OFR2 run on ScPd (Cmmm, #65) finished: electronic density of states near the Fermi level (within about 0.4 eV) = 0.670 states/eV per atom